Calculated properties

According to the RPA on formation and cohesion (on r2SCAN's orbitals), orthorhombic Sc3MgC4 (Immm) has a cohesive energy by the RPA of 5.63 eV per atom and a formation energy by the RPA of -0.43 eV per atom.